DFT results

| Crystal | Space group | Case | Method | Chemical ordering energy from an ML potential on its own optimized structures, without DFT reoptimization [meV/atom] |
|---|---|---|---|---|
| HgGe₂Si₂₀P₆H₆ | R-3 | pair: Ge Si | a learned potential, in random cells that it relaxed and DFT didn't | 8 |